crystal; symmetry; system; method; minimum optical phonon frequency ω_min at the Γ point (imaginary modes negative) [1/cm]
TaWCo6; P4/mmm; -; EAM (force field); 115.1
ordered Sc0.5In0.5N; R-3m; (11-20) biaxial strain, ε = +1%; GGA-PBEsol; 122.1